Simulation summary

MgIrIn2 (Cmcm)
functional: r2SCAN
interband ε2 (3 eV): 14
interband ε2 (5 eV): 6.6

BaZn5Ga7 (Imm2)
functional: r2SCAN
interband ε2 (3 eV): 11
interband ε2 (5 eV): 2.4

Ca3AgIn12 (P4/mmm)
functional: r2SCAN
interband ε2 (3 eV): 6.1
interband ε2 (5 eV): 3.5

Co3Al4 (R-3m)
functional: r2SCAN
interband ε2 (3 eV): 7.5
interband ε2 (5 eV): 11

Re3B (Cmcm)
functional: r2SCAN
interband ε2 (3 eV): 20
interband ε2 (5 eV): 17

ordered Mg0.5Zn2.5Pd2 (P4/mmm)
functional: r2SCAN
interband ε2 (3 eV): 7.1
interband ε2 (5 eV): 6.2

Mg3In (P6_3/mmc)
functional: r2SCAN
interband ε2 (3 eV): 5.4
interband ε2 (5 eV): 0.90

MgAg6Zn12 (R-3m)
functional: r2SCAN
interband ε2 (3 eV): 11
interband ε2 (5 eV): 2.5

Sc5ZrPd6 (Immm)
functional: r2SCAN
interband ε2 (3 eV): 4.9
interband ε2 (5 eV): 14

Y3Zr4 (P6_3/m)
functional: r2SCAN
interband ε2 (0.5 eV): 62
interband ε2 (0.75 eV): 49
interband ε2 (1 eV): 36
interband ε2 (1.25 eV): 32
interband ε2 (1.5 eV): 31
interband ε2 (2 eV): 22

Y3Se4 (I4/mmm)
functional: r2SCAN+rVV10
interband ε2 (3 eV): 3.7
interband ε2 (5 eV): 7.1

TiNbCu2Si4 (P4mm)
functional: r2SCAN
interband ε2 (3 eV): 19
interband ε2 (5 eV): 14

TaRu3 (I4/mmm)
functional: r2SCAN
interband ε2 (3 eV): 27
interband ε2 (5 eV): 13

Sc5Co2Au (I4/mcm)
functional: r2SCAN
interband ε2 (3 eV): 11
interband ε2 (5 eV): 6.1

La2Pt4CuP3 (P-4m2)
functional: r2SCAN
interband ε2 (3 eV): 13
interband ε2 (5 eV): 8.3

V2Mo3Ru (I4_1/amd)
functional: r2SCAN
interband ε2 (0.5 eV): 120
interband ε2 (0.75 eV): 57
interband ε2 (1 eV): 36
interband ε2 (1.25 eV): 33
interband ε2 (1.5 eV): 35
interband ε2 (2 eV): 34

La2Ni3Si (Fmmm)
functional: r2SCAN
interband ε2 (0.5 eV): 98
interband ε2 (0.75 eV): 55
interband ε2 (1 eV): 41
interband ε2 (1.25 eV): 38
interband ε2 (1.5 eV): 31
interband ε2 (2 eV): 19

Sc2SbS (R3m)
functional: r2SCAN
interband ε2 (0.5 eV): 11
interband ε2 (0.75 eV): 9.5
interband ε2 (1 eV): 9.0
interband ε2 (1.25 eV): 17
interband ε2 (1.5 eV): 21
interband ε2 (2 eV): 15

La5AuIn2 (Pbam)
functional: r2SCAN
interband ε2 (3 eV): 8.9
interband ε2 (5 eV): 6.5

TiPd5Au6 (Cmmm)
functional: r2SCAN
interband ε2 (3 eV): 13
interband ε2 (5 eV): 5.3

MgPdSn (Pnma)
functional: r2SCAN
interband ε2 (0.5 eV): 54
interband ε2 (0.75 eV): 55
interband ε2 (1 eV): 42
interband ε2 (1.25 eV): 34
interband ε2 (1.5 eV): 25
interband ε2 (2 eV): 13

Sr3Cu2Sn7 (Cmmm)
functional: r2SCAN
interband ε2 (0.5 eV): 111
interband ε2 (0.75 eV): 67
interband ε2 (1 eV): 40
interband ε2 (1.25 eV): 30
interband ε2 (1.5 eV): 22
interband ε2 (2 eV): 17

Sr2Sn2As2P (C2/m)
functional: r2SCAN+rVV10
interband ε2 (0.5 eV): 1.3
interband ε2 (0.75 eV): 0.58
interband ε2 (1 eV): 1.4
interband ε2 (1.25 eV): 8.0
interband ε2 (1.5 eV): 9.9
interband ε2 (2 eV): 9.1

La2Sc4Si3O2 (I4/mmm)
functional: r2SCAN
interband ε2 (3 eV): 11
interband ε2 (5 eV): 6.4

Sr2Pd3AuSb4 (P-4m2)
functional: r2SCAN
interband ε2 (3 eV): 8.0
interband ε2 (5 eV): 7.9

CaPd8Zn4 (I4/mmm)
functional: r2SCAN
interband ε2 (0.5 eV): 60
interband ε2 (0.75 eV): 40
interband ε2 (1 eV): 32
interband ε2 (1.25 eV): 24
interband ε2 (1.5 eV): 22
interband ε2 (2 eV): 17

CaZrPt2Ga2 (P-3m1)
functional: r2SCAN
interband ε2 (0.5 eV): 57
interband ε2 (0.75 eV): 25
interband ε2 (1 eV): 12
interband ε2 (1.25 eV): 9.9
interband ε2 (1.5 eV): 12
interband ε2 (2 eV): 9.5

Ta3Zn4 (I4/mmm)
functional: r2SCAN
interband ε2 (0.5 eV): 64
interband ε2 (0.75 eV): 36
interband ε2 (1 eV): 27
interband ε2 (1.25 eV): 24
interband ε2 (1.5 eV): 20
interband ε2 (2 eV): 18

ThCr2Si2-type SrPd2Sb2
functional: r2SCAN
interband ε2 (0.5 eV): 22
interband ε2 (0.75 eV): 11
interband ε2 (1 eV): 8.3
interband ε2 (1.25 eV): 7.6
interband ε2 (1.5 eV): 10
interband ε2 (2 eV): 11

CaNiPaS4 (P2_1/m)
functional: r2SCAN
interband ε2 (3 eV): 4.1
interband ε2 (5 eV): 5.6

Sc2HfPt3Ge3 (Amm2)
functional: r2SCAN
interband ε2 (3 eV): 13
interband ε2 (5 eV): 12

Y6ZnTe5 (C2/m)
functional: r2SCAN+rVV10
interband ε2 (3 eV): 5.0
interband ε2 (5 eV): 8.0